{"compound": "SiO₂ glass with six Si atoms per OH group (represented by Si₃₆O₇₅H₆)", "system": "reaction Si-O + H2S → Si-SH + H-O of one molecule with one Si-O bond, at one 1.59 Å bond picked as typical, with the attacked Si bonded to 4 O, and the leaving O to 2 Si at an angle of 172° to the bond", "method": "transition-state theory on r2SCAN+rVV10", "remark": "not checked against measurements; the glass is a bond-switching model; may be several orders of magnitude too high; the attacked bond doesn't fully break; no tunnelling or back reaction", "log10 of the rate constant in s⁻¹ (once the molecule is beside the bond, 25 °C)": -21.3, "log10 of the rate per bond in s⁻¹ (in equilibrium with the gas at 1 bar, 25 °C)": -34.8}
{"compound": "GeS₂ (amorphous)", "system": "reaction S-S + HCl → S-Cl + H-S of one molecule with one S-S bond, at one 2.06 Å bond picked for a low transition state, with the attacked S bonded to 1 S and 1 Ge, and the leaving S to 2 S at an angle of 107° to the bond", "method": "transition-state theory on r2SCAN+rVV10", "remark": "not checked against measurements; a learned potential made the glass; may be several orders of magnitude too high; the highest of 3 saddles; a higher saddle may lie on the way; no tunnelling or back reaction", "log10 of the rate constant in s⁻¹ (once the molecule is beside the bond, 25 °C)": -8.6, "log10 of the rate per bond in s⁻¹ (in equilibrium with the gas at 1 bar, 25 °C)": -13.1}
{"compound": "H out-diffusion at the Ni/Si-terminated NiSi(010) surface", "system": "axes b < a < c, the most weakly bound atom of an adsorbed layer of 10.4 H atoms/nm² (6 per cell), with the others left on the surface, from its most stable site up to 2.15 Å deep to that on the surface, no tunneling", "method": "rev-vdW-DF2 + harmonic transition-state theory", "remark": "not checked against measurements", "log10 of the rate constant in s⁻¹ (200 °C)": 10.6, "log10 of the rate constant in s⁻¹ (300 °C)": 11.1, "log10 of the rate constant in s⁻¹ (400 °C)": 11.4}
{"compound": "amorphous Al2SiO5", "system": "reaction Si-O + H2 → Si-H + H-O of one molecule with one Si-O bond, at one 1.64 Å bond picked as typical, with the attacked Si bonded to 4 O, and the leaving O to 1 Si and 2 Al at angles of 128° and 132° to the bond", "method": "transition-state theory on r2SCAN+rVV10", "remark": "not checked against measurements; a learned potential made the glass; other bonds change too; may be several orders of magnitude too high; the search is unsure in glasses with a metal; no tunnelling or back reaction", "log10 of the rate constant in s⁻¹ (once the molecule is beside the bond, 25 °C)": -33.5, "log10 of the rate per bond in s⁻¹ (in equilibrium with the gas at 1 bar, 25 °C)": -41.9}
{"compound": "outward diffusion of N at the Si-terminated PtSi(011) surface", "system": "axes b < a < c, 1.3 N atoms/nm², from its most stable site 2.37 to 4.73 Å deep to that up to 2.37 Å deep", "method": "r2SCAN+rVV10 + harmonic transition-state theory on rescaled rev-vdW-DF2 geometries and vibrations", "remark": "not checked against measurements", "log10 of the rate constant in s⁻¹ (200 °C)": 2.5, "log10 of the rate constant in s⁻¹ (300 °C)": 4.4, "log10 of the rate constant in s⁻¹ (400 °C)": 5.7}
{"compound": "silicon-rich hydrogenated amorphous silicon nitride (SiN:H) with 13% H (modelled as Si52N56H16)", "system": "reaction Si-Si + HCl → Si-Cl + H-Si of one molecule with one Si-Si bond, at one 2.43 Å bond picked for a low transition state, with the attacked Si bonded to 3 N and 1 Si, and the leaving Si to 1 H, 2 N and 1 Si at angles of 106°, 110° and 117° to the bond", "method": "transition-state theory on r2SCAN+rVV10", "remark": "not checked against measurements; the glass is a bond-switching model; may be several orders of magnitude too high; the highest of 2 saddles; the attacked bond doesn't fully break; a higher saddle may lie on the way; no tunnelling or back reaction", "log10 of the rate constant in s⁻¹ (once the molecule is beside the bond, 25 °C)": -7.4, "log10 of the rate per bond in s⁻¹ (in equilibrium with the gas at 1 bar, 25 °C)": -7.8}
{"compound": "inward diffusion of H at the stepped Ir(211) surface", "system": "the most weakly bound atom of an adsorbed layer of 15.1 H atoms/nm² (11 per cell), with the others left on the surface, from its most stable site on the surface to that up to 2.15 Å deep, no tunneling", "method": "BEEF-vdW + harmonic transition-state theory on rescaled rev-vdW-DF2 geometries and vibrations", "remark": "not checked against measurements; a lower route may have been missed", "log10 of the rate constant in s⁻¹ (200 °C)": -0.5, "log10 of the rate constant in s⁻¹ (300 °C)": 1.9, "log10 of the rate constant in s⁻¹ (400 °C)": 3.5}
{"compound": "outward diffusion of O at the Ru(10-11) surface", "system": "the most weakly bound atom of an adsorbed layer of 4.5 O atoms/nm² (3 per cell), with the others left on the surface, from its most stable site 2.15 to 4.3 Å deep to that up to 2.15 Å deep", "method": "RPBE + harmonic transition-state theory on rescaled rev-vdW-DF2 geometries and vibrations", "remark": "not checked against measurements", "log10 of the rate constant in s⁻¹ (200 °C)": -2.0, "log10 of the rate constant in s⁻¹ (300 °C)": 0.6, "log10 of the rate constant in s⁻¹ (400 °C)": 2.5}
{"compound": "SnO₂ (amorphous)", "system": "reaction Sn-O + H2 → Sn-H + H-O of one molecule with one Sn-O bond, at one 2.03 Å bond picked as typical, with the attacked Sn bonded to 6 O, and the leaving O to 3 Sn at angles of 107° and 127° to the bond", "method": "transition-state theory on r2SCAN+rVV10", "remark": "not checked against measurements; a learned potential made the glass; the search is unsure in glasses with a metal; reducing the cations instead may be far more favourable; the attacked bond doesn't fully break; no tunnelling or back reaction", "log10 of the rate constant in s⁻¹ (once the molecule is beside the bond, 400 °C)": 0.1, "log10 of the rate per bond in s⁻¹ (in equilibrium with the gas at 1 bar, 400 °C)": -9.5, "log10 of the rate constant in s⁻¹ (once the molecule is beside the bond, 900 °C)": 5.4, "log10 of the rate per bond in s⁻¹ (in equilibrium with the gas at 1 bar, 900 °C)": -2.6}
{"compound": "inward diffusion of P at the Si-terminated CoSi2(111) surface", "system": "2.0 P atoms/nm², from its most stable site on the surface to that up to 2.58 Å deep", "method": "r2SCAN+rVV10 + harmonic transition-state theory on rescaled rev-vdW-DF2 geometries and vibrations", "remark": "not checked against measurements; the thin clean slab is slightly more stable with its upper planes slid; the saddle leads to a state with a displaced host atom", "log10 of the rate constant in s⁻¹ (200 °C)": -25.5, "log10 of the rate constant in s⁻¹ (300 °C)": -18.9, "log10 of the rate constant in s⁻¹ (400 °C)": -14.2}
{"compound": "H migration toward the Al-terminated (110) face of Al₃Ti from below", "system": "the most weakly bound atom of an adsorbed layer of 10.0 H atoms/nm² (7 per cell), with the others left on the surface, from its most stable site 2.15 to 5 Å deep to that up to 2.15 Å deep, no tunneling", "method": "r2SCAN+rVV10 + harmonic transition-state theory on rescaled rev-vdW-DF2 geometries and vibrations", "remark": "not checked against measurements", "log10 of the rate constant in s⁻¹ (200 °C)": 1.6, "log10 of the rate constant in s⁻¹ (300 °C)": 3.6, "log10 of the rate constant in s⁻¹ (400 °C)": 5.0}
{"compound": "diffusion of subsurface B toward the Rh(100) surface", "system": "1.7 B atoms/nm², from its most stable site up to 2.15 Å deep to that on the surface", "method": "BEEF-vdW + harmonic transition-state theory on rescaled rev-vdW-DF2 geometries and vibrations", "remark": "not checked against measurements", "log10 of the rate constant in s⁻¹ (200 °C)": 10.1, "log10 of the rate constant in s⁻¹ (300 °C)": 10.7, "log10 of the rate constant in s⁻¹ (400 °C)": 11.1}
{"compound": "WO₃ (amorphous)", "system": "reaction W-O + H2O → W-OH + H-O of one molecule with one W-O bond, at one 1.84 Å bond picked for a low product, with the attacked W bonded to 4 O, and the leaving O to 2 W at an angle of 122° to the bond", "method": "transition-state theory on r2SCAN+rVV10", "remark": "not checked against measurements; a learned potential made the glass; other bonds change too; its cells are open ones, with large voids; the search is unsure in glasses with a metal; no tunnelling or back reaction", "log10 of the rate constant in s⁻¹ (once the molecule is beside the bond, 400 °C)": 9.2, "log10 of the rate per bond in s⁻¹ (in equilibrium with the gas at 1 bar, 400 °C)": 5.5, "log10 of the rate constant in s⁻¹ (once the molecule is beside the bond, 900 °C)": 10.6, "log10 of the rate per bond in s⁻¹ (in equilibrium with the gas at 1 bar, 900 °C)": 5.5}
{"compound": "hydrogenated amorphous silicon, with 10% H (modelled as H12Si108)", "system": "reaction Si-H + HCl → Si-Cl + H2 of one molecule with one Si-H bond, at one 1.49 Å bond picked for a low transition state, with the attacked Si bonded to H at 1.49, Si at 2.34, Si at 2.36 and Si at 2.37 Å, and the leaving H to 1 Si", "method": "transition-state theory on r2SCAN+rVV10", "remark": "not checked against measurements; a learned potential made the glass; other bonds change too; may be several orders of magnitude too high; the highest of 3 saddles; a higher saddle may lie on the way; no tunnelling or back reaction", "log10 of the rate constant in s⁻¹ (once the molecule is beside the bond, 25 °C)": -7.7}
{"compound": "sp²-bonded a-BN", "system": "reaction B-N + HBr → B-Br + H-N of one molecule with one B-N bond, at one 1.44 Å bond picked as typical, with the attacked B bonded to 3 N, and the leaving N to 3 B at angles of 110° and 119° to the bond", "method": "transition-state theory on r2SCAN+rVV10", "remark": "not checked against measurements; the glass is a bond-switching model; may be several orders of magnitude too high; the highest of 3 saddles; no tunnelling or back reaction", "log10 of the rate constant in s⁻¹ (once the molecule is beside the bond, 25 °C)": -26.1, "log10 of the rate per bond in s⁻¹ (in equilibrium with the gas at 1 bar, 25 °C)": -42.7}
{"compound": "outward diffusion of F at the N-terminated ε-TaN(10-11) surface", "system": "the most weakly bound atom of an adsorbed layer of 4.8 F atoms/nm² (4 per cell), with the others left on the surface, from its most stable site 2.15 to 4.3 Å deep to that up to 2.15 Å deep", "method": "RPBE + harmonic transition-state theory on rescaled rev-vdW-DF2 geometries and vibrations", "remark": "not checked against measurements; the saddle leads to a state with a displaced host atom", "log10 of the rate constant in s⁻¹ (200 °C)": 3.1, "log10 of the rate constant in s⁻¹ (300 °C)": 4.8, "log10 of the rate constant in s⁻¹ (400 °C)": 6.1}